Calculated properties

formula  space group  system  method  remark  result
Si  -  Bi at a substitutional site paired with the vacancy (BiSi–VSi), total spin moment of 1 μB in the 0 charge state and 2 μB in the -1 charge state  DFT (r2SCAN)  the spin is unsure; may be a broken-symmetry spin state; this method missed its lab check  transition level above valence band (0/-1) 0.56 eV; transition level below conduction band (0/-1) 0.21 eV
gaseous Ni(CO)(CNMe)  -  name: carbonyl(methyl isocyanide)nickel  PBE0-D3(BJ)//ωB97X-D3(BJ)  not checked against measurements  adiabatic electron affinity 0.47 eV; anion vertical detachment energy 1.05 eV
amorphous HfO2 capacitor with TaN(001) electrodes  -  N atom (bonded to 5 Ta at 2.13 to 2.34 Å and 1 Hf at 2.63 Å; in the electrode's outer plane) in a stack  LAK ΔSCF on r2SCAN geometries  atoms' shifts narrowly missed their lab check; one small model of the interface  core-level N 1s binding energy (from the Fermi level, calibrated to one measured line) 397.76 eV; core-level N 1s binding-energy shift (relative to the mean line inside the electrode) -0.07 eV
amorphous 1:1:4 indium-gallium-zinc oxide  -  Zn atom (bonded to 4 O; 3.86 Å from the defect) at interstitial H (charge +1; as a hydroxyl; nearest metals Ga at 2.5 Å, Zn at 2.5 Å, Zn at 2.5 Å, Zn at 2.6 Å and Zn at 2.9 Å)  DFT (r2SCAN)  such values missed their lab check; a learned potential made the glass  quadrupole coupling C_Q of ⁶⁷Zn 16.2 MHz; field-gradient asymmetry η 0.49
Cl at the Σ7 (321)[-111] symmetric tilt grain boundary in bcc Mo  -  1.08 solute atoms per nm²  DFT (r2SCAN)  this method missed its lab check  segregation energy from its most stable site in bulk Mo (negative if bound) (most stable site) -2.21 eV
anatase-phase TiO2 with 2 Al substituted for Ti and 1 O atom removed in a cell of 8 formula units  -  stress-free P-1 cell, most stable atomic arrangement found, axes from the ideal anatase unit cell (a ≤ b)  DFT (LDA)  the same calculation in PBEsol on the r2SCAN+rVV10 structure missed its lab check; the anatase cell is partly reconstructed; a lower form of the anatase cell exists; its symmetry isn't settled  optical permittivity along a 5.54; optical permittivity along b 5.61; optical permittivity along c 5.64
InGaZnO4  P2/m  F on O's site next to interstitial F, Ga and Zn ordered in rows, charge +2, spin 1, on the O site with 2 Ga and 2 Zn at a mean 1.99 Å, about C1 symmetry, nucleus: O with 1 Ga at 1.82 Å and 2 Zn at 2.10 to 2.13 Å, 5.79 Å from the atom with the most spin  DD-PBE0 on HSE06 geometries  the defect's images may have set the spin's place  isotropic ¹⁷O hyperfine coupling a -23.6 MHz; axial ¹⁷O hyperfine coupling b (A∥ = a + 2b) -39.7 MHz; quadrupole coupling eQVzz/h of ¹⁷O -7.24 MHz; net spin on the atom (in its Voronoi cell) 0.491 electrons
wet-etch step in which aqueous OH⁻ breaks the Sc-O bond of the Sc2O3 cluster model ScF2(H2O)-OSc(OH)2(H2O)  -  extra explicit H2O: 3, etchant: 1 mol/L, reaction type: hydrolysis  PBE0-D3(BJ)/SMD//B3LYP-D4  this method missed its lab check; the metal has fewer neighbors than in many solids, so may react far more easily than its film; the metal may hold too few waters; ωB97M-V's barriers on metals are below measured ones; forms with a further bridge, which can be much lower, were left out  Gibbs energy barrier at 25 °C (largest rise from the reactants or any minimum reached first) 44.9 kJ/mol; log10 of the Eyring rate per bond in s⁻¹ (25 °C, 1 mol/L of etchant) 4.9
H atom transfer from adsorbed CH2C(C)CH2 to the Si-terminated (112) surface of tetragonal MoSi2, leaving CH2C(C)CH*  -  -  harmonic transition-state theory on r2SCAN+rVV10//rev-vdW-DF2  the same calculation in rev-vdW-DF2 missed its lab check on barriers; the surface itself rearranges  log10 of the forward rate constant in s⁻¹ (200 °C) 0.2; log10 of the forward rate constant in s⁻¹ (300 °C) 2.2; log10 of the forward rate constant in s⁻¹ (400 °C) 3.7; log10 of the backward rate constant in s⁻¹ (300 °C, per site at unit coverages) -0.2
Si2Zr (010) surface  Cmcm, orthorhombic  outer planes as cut: Zr/Si2/Zr/Si at depths of 0.0/2.1/4.3/5.0 Å, axes: 3.7 × 14.8 × 3.7 Å  optB88-vdW//rev-vdW-DF2  not checked against measurements  surface energy (at mid-range chemical potentials) 3.46 J/m2
V⁻ production from gas-phase VI by electron attachment with I atom loss  -  -  CCSD(T)//ωB97X-D3(BJ)  not checked against measurements; includes a large, rough spin-orbit shift  thermochemical threshold energy at 0 K 2.42 eV
Y/F co-substituted tetragonal ZrO2 of space group P42/nmc, with Y on 6.25% of cation sites and F on 3.12% of anion sites  -  stress-free, Zr30Y2O62F2 SQS supercell, one configuration  r2SCAN+rVV10  -  effective coordination number of F 3.2; mean bond length of F 2.255 Å
Y in place of Hf paired with a vacancy of O at the 180° domain wall on (100) in polar orthorhombic (Pca21) Hf0.5Zr0.5O2  -  with the tetragonal pattern reversed and the polar layers in register, cations ordered in planes that alternate along c, charge +1, defect at (0, 0, 0) and (-0.25, -0.25, 0.25) of the non-polar parent's cell, 3-fold O site, one defect per 51 Å² of wall  r2SCAN on r2SCAN+rVV10 geometries  not checked against measurements; uncorrected for its images' field, which can attract the wall  size of its energy difference between the two domains 0.008 eV
InP  -  Ca on the In site (CaIn), defects of charge -1 at 1 × 10²⁰ cm⁻³, no scattering by free electrons or holes  PBEsol (partly with r2SCAN force constants) + T-matrix and Boltzmann transport  the same calculation in r2SCAN missed its lab check on dopants that give free carriers; the defect's scattering is probably a little low  lattice thermal conductivity at 300 K (free paths limited by boundaries to 20 nm) 3.43 W/(m K); lattice thermal conductivity at 300 K (free paths limited by boundaries to 100 nm) 6.70 W/(m K); lattice thermal conductivity at 300 K (free paths limited by boundaries to 1000 nm) 11.1 W/(m K)
α-cristobalite SiO2(101) surface with 4.9 single silanol groups per nm²  -  C atom (in C4H9AlO; bonded to 3 H and C; one of 2 alike) of the adsorbed product of the step O-AlMe(OiPr)* + H → O-Al(OiPr)(CH2)* + H2 (earlier: AlMe2(OiPr) monomer binds at O-H and loses Me as CH4), areal coverage of 0.61 per square nanometer  HSE06 ΔSCF on r2SCAN+rVV10 geometries  its lab check passed, but had no case like this; the product may have lower forms  core-level C 1s binding energy (from the vacuum level of the adsorbate-free surface, calibrated to one measured line) 289.91 eV
bare RuAl(110)  -  C atom (bonded to 2 O and C, and to Ru of the surface) of intact adsorbed acetic acid, coverage 1.00 per nm²  RPBE ΔSCF on r2SCAN+rVV10 geometries  its lab check passed, but had no case like this  core-level C 1s binding energy (from the Fermi level, calibrated to one measured line) 286.81 eV
isolated slab of 8 cation layers cleaved from bulk α-Al2O3 (corundum, R-3c) along the (0001) plane  -  Miller indices referred to a 4.8 × 4.8 × 13.0 Å cell, 1 HF adsorbed per 20 Å² surface cell on each side  one-shot HSE06 on r2SCAN+rVV10 orbitals and geometries  this method missed its lab check; sensitive to the arrangement of H; the k-mesh can miss a band edge  ionisation energy (from the bulk band edge, mean of both faces) 10.56 eV
AlCl3 adsorbed on bare anatase TiO2(001)  -  coverage 0.78 per nm², intact  ωB97M-V//r2SCAN+rVV10  not checked against measurements; partly dissociated, with a bond stretched by over 18%; the real surface's reconstruction is left out; counts from the monomer, though the vapour can be largely dimers; a bond of the surface opens  adsorption energy (negative if bound) -4.44 eV
vacuum-separated HfO2 (001) slab containing 6 cation layers and constructed from the monoclinic structure (space group P21/c)  -  2×1 cell, bare, doped with 2 Al for Hf and 1 O vacancy per 53 Å² cell, dopants in the outermost cation layer  PBEsol on r2SCAN+rVV10 geometries  not checked against measurements  solution energy (taking up corundum and giving off monoclinic HfO2) 0.143 eV per Al; change on doping in the vacuum-level step (face near the dopants minus far face) 0.35 eV
1st TS of Mo-O scission in MoO3 wet etching (etchant NH3, water solvent, cluster model MoO2(OH)-OMoO2OH)  -  3 further explicit waters, etchant at 1 mol/L, a path on which the metal first binds the new group; at this point: Mo-N forms and H transfer  B3LYP-D4/C-PCM  -  Mo-O distance (bond to the leaving group) 1.850 Å; magnitude of the imaginary frequency 192 cm-1; Mo-N distance (forming bond) 3.022 Å; angle between the forming bond and the bond to the leaving group 77 degrees
gas-phase ligand exchange between BBr3 and Si2H6 to form BHBr2 and SiH3SiH2Br  -  -  ωB97M-V//ωB97X-D3(BJ)  not checked against measurements  activation enthalpy at 298 K (from separated reactants, singlet path) 74.0 kJ/mol
Cl⁻ production by DEA to gas-phase CrCl3 with CrCl2 as the neutral fragment  -  -  CCSD(T)//ωB97X-D3(BJ)  not checked against measurements; some of this molecule's thresholds have a large triples correction  thermochemical threshold energy at 0 K -0.59 eV
Ir  Fm-3m, cubic  neutral vacancy (VIr)  r2SCAN+rVV10 on rescaled r2SCAN geometries  not checked against measurements  formation energy 1.80 eV
NbSi2  P6222, hexagonal  off-center O on the Si site  DFT (r2SCAN)  not checked against measurements  formation energy relative to that of O's most stable site (extreme Nb-rich limit, where a native defect costs no energy) 0.00 eV; formation energy relative to that of O's most stable site (extreme Si-rich limit, where a native defect costs no energy) 3.24 eV; formation energy relative to that of O's most stable site (chemical potentials midway between their two extremes) 0.72 eV
bare Ru(0001) vs. a-Al2O3 (7.2 OH/nm²)  -  initial uptake of RuO4 with no inhibitor, precursor partial pressure 10 Pa  transition-state theory on rev-vdW-DF2//r2SCAN+rVV10 (no better than guessing on published processes)  this method missed its lab check on sticking probabilities; first steps on ideal surfaces, not a film's selectivity; one patch of a glass that a learned potential made; the limits are for a further step that takes 1 s or no time; the slab has a lower form; this approach missed its lab check on selectivity; uptake on Ru(0001) may be too high  lower limit of log10 of the uptake rate on Ru(0001) over that on Al2O3 (150 °C) 10.5; lower limit of log10 of the uptake rate on Ru(0001) over that on Al2O3 (250 °C) 9.3; lower limit of log10 of the uptake rate on Ru(0001) over that on Al2O3 (350 °C) 8.4; upper limit of log10 of the uptake rate on Ru(0001) over that on Al2O3 (150 °C) 16.9; upper limit of log10 of the uptake rate on Ru(0001) over that on Al2O3 (250 °C) 17.1; upper limit of log10 of the uptake rate on Ru(0001) over that on Al2O3 (350 °C) 17.2
AlH2⁺ + AsH3 + 2e⁻ channel in electron ionization of gas-phase AlH2(AsH3)  -  -  ωB97M-V//ωB97X-D3(BJ)  not checked against measurements  thermochemical threshold energy at 0 K 7.34 eV
Si2Ti  Fddd, orthorhombic  Ni diffusion by exchange with a vacancy, on the Ti sublattice, in a pair with one Ti vacancy, cell setting with a < b < c  RPBE on r2SCAN geometries  not checked against measurements; an upper bound; may be too low, as another hop didn't converge; activation energies built on it missed their lab check  migration barrier (along [110]) 3.81 eV; top of the highest hop in which the guest moves (above the lowest guest-vacancy pair) 2.80 eV
N in place of one Ta atom 2.2 Å below the Ta(110) surface  -  N relaxes off the site  RPBE on rescaled rev-vdW-DF2 geometries  the same calculation in rev-vdW-DF2 missed its lab check on pure metals; metastable, as a structure with a displaced host atom lies over 1 eV lower  substitution energy (N taken from gaseous NH3 minus 3/2 H2, Ta returned to solid Ta) 1.13 eV; segregation energy (from the like site 4.6 Å deep, negative if this site is favored) 0.03 eV
W(CO)6 bound to hydroxylated monoclinic HfO2(-111), areal OH densities: terminal 2.3/nm², bridging 2.3/nm²  -  coverage 0.76 × 10¹⁴ cm⁻², molecular state  r2SCAN+rVV10  a bond of the surface opens  deformation energy of the surface 2.14 eV; deformation energy of the adsorbate 2.05 eV; interaction energy of the deformed adsorbate and surface -5.45 eV; nonlocal dispersion term of the adsorption energy -0.70 eV
vanadium interstitial in amorphous Ru50Ta50  -  starting positions at the largest voids, after relaxation, mean over sites  RPBE on r2SCAN geometries  the same calculation in r2SCAN missed its lab check; a learned potential made the glass; single hops understate the barrier to diffusion  barrier of the easiest single hop 1.22 eV
gaseous Rh(CO)3  -  -  PBE0-D3(BJ)  -  shortest Rh-C distance (centre to ligand) 1.863 Å; longest Rh-C distance (centre to ligand) 1.935 Å; intrinsic atomic orbital charge on the central Rh 0.23 e; Bader charge on the central Rh 0.35 e
β-Si3N4(0001) surface with OH and NH densities of 6.0 and 6.0 nm⁻², respectively  -  reaction O-[C4H12NSi]* + HfCl4 → O-HfCl3* + [C4H12NSi]Cl at a full inhibitor layer of bis(dimethylamino)dimethylsilane (bound by SiMe2(NMe2)2 + H* → SiC4H12N* + C2H7N; 2.0 per nm²), 1.50 nm² periodic slab, gas held at 10 Pa  transition-state theory on r2SCAN+rVV10  not checked against measurements; the slab has a lower form; with estimated vibrations  log10 of the prefactor of the reaction from the adsorbed state in s⁻¹ (250 °C) 13.1; log10 of the rate constant of the reaction from the adsorbed state in s⁻¹ (250 °C) -10.4